{"formula": "indium aluminum oxide (InAlO3)", "sg": "No. 161", "case": "(11-20) facet, thickness t = 5.1 Å", "xc": "LDA", "average nearest-neighbour interatomic distance [Å]": 1.897, "z_max − z_min of the slab's atomic positions [Å]": 4.298, "smallest interatomic separation [Å]": 1.820}
{"formula": "Ge3Si6C (0 1 0) surface", "sg": "No. 8", "case": "thickness t = 3.8 Å", "xc": "GGA-PBEsol", "average nearest-neighbour interatomic distance [Å]": 2.139, "z_max − z_min of the slab's atomic positions [Å]": 3.226, "smallest interatomic separation [Å]": 1.877}
{"formula": "SnSiO4", "sg": "Cmmm", "case": "(010) surface, 16.1 Å film", "xc": "GGA-PBEsol", "average nearest-neighbour interatomic distance [Å]": 1.843, "z_max − z_min of the slab's atomic positions [Å]": 15.27, "smallest interatomic separation [Å]": 1.740}
{"formula": "3R-WS2", "sg": "No. 160", "case": "two-dimensional structure, 3L", "xc": "PBE+D3(BJ)", "average nearest-neighbour interatomic distance [Å]": 2.409, "geometric thickness (center to center of the outermost atoms) [Å]": 15.28, "mean layer spacing [Å]": 6.062}
{"formula": "aluminum oxide (Al2O3)", "sg": "No. 148", "case": "(11-20) facet, thickness t = 7.3 Å", "xc": "GGA-PBE", "average nearest-neighbour interatomic distance [Å]": 1.812, "z_max − z_min of the slab's atomic positions [Å]": 6.739, "smallest interatomic separation [Å]": 1.716}
{"formula": "Sc2InN3", "sg": "C2/m", "case": "(100) surface, 13.6 Å film", "xc": "GGA-PBEsol", "average nearest-neighbour interatomic distance [Å]": 2.219, "z_max − z_min of the slab's atomic positions [Å]": 11.31, "smallest interatomic separation [Å]": 2.163}
{"formula": "matlockite-type SmOCl (1 0 0) surface", "case": "thickness t = 3.9 Å", "xc": "GGA-PBEsol", "average nearest-neighbour interatomic distance [Å]": 2.403, "z_max − z_min of the slab's atomic positions [Å]": 3.001, "smallest interatomic separation [Å]": 2.188}
{"formula": "Co-Cu compound CoCu3", "sg": "No. 47", "case": "(1 1 0) facet, thickness t = 6.1 Å", "xc": "GGA-PBEsol", "average nearest-neighbour interatomic distance [Å]": 2.433, "z_max − z_min of the slab's atomic positions [Å]": 4.125, "smallest interatomic separation [Å]": 2.326}
{"formula": "Hg3SeTe2 (11-20) surface", "sg": "No. 156", "case": "thickness t = 6.8 Å", "xc": "GGA-PBEsol", "average nearest-neighbour interatomic distance [Å]": 2.699, "z_max − z_min of the slab's atomic positions [Å]": 5.040, "smallest interatomic separation [Å]": 2.604}
{"formula": "body-centered tetragonal In (1 1 0) surface", "case": "thickness t = 14.6 Å", "xc": "GGA-PBE", "average nearest-neighbour interatomic distance [Å]": 3.293, "z_max − z_min of the slab's atomic positions [Å]": 11.86}
{"formula": "tantalum vanadium carbide (Ta2VC3)", "sg": "No. 71", "case": "(0 0 1) facet, thickness t = 4.6 Å", "xc": "LDA", "average nearest-neighbour interatomic distance [Å]": 2.103, "z_max − z_min of the slab's atomic positions [Å]": 2.980, "smallest interatomic separation [Å]": 2.071}
{"formula": "ferroelectric LiNbO3 (11-20) surface", "sg": "No. 161", "case": "thickness t = 5.1 Å", "xc": "LDA", "average nearest-neighbour interatomic distance [Å]": 1.855, "z_max − z_min of the slab's atomic positions [Å]": 4.477, "smallest interatomic separation [Å]": 1.780}
{"formula": "Bi2InSbTe6", "sg": "No. 8", "case": "two-dimensional structure, 2L", "xc": "PBE+D3(BJ)", "average nearest-neighbour interatomic distance [Å]": 3.011, "geometric thickness (center to center of the outermost atoms) [Å]": 17.50, "mean layer spacing [Å]": 10.03}
{"formula": "InGaNAs (11-20) surface", "sg": "No. 156", "case": "thickness t = 5.6 Å", "xc": "GGA-PBEsol", "average nearest-neighbour interatomic distance [Å]": 2.074, "z_max − z_min of the slab's atomic positions [Å]": 4.571, "smallest interatomic separation [Å]": 1.846}
{"formula": "titanium oxide (TiO2)", "sg": "No. 154", "case": "(10-11) facet, thickness t = 3.9 Å", "xc": "GGA-PBEsol", "average nearest-neighbour interatomic distance [Å]": 1.866, "z_max − z_min of the slab's atomic positions [Å]": 2.003, "smallest interatomic separation [Å]": 1.863}
{"formula": "KCaCO3F (11-20) surface", "sg": "No. 187", "case": "thickness t = 7.6 Å", "xc": "GGA-PBEsol", "average nearest-neighbour interatomic distance [Å]": 1.764, "z_max − z_min of the slab's atomic positions [Å]": 7.188, "smallest interatomic separation [Å]": 1.267}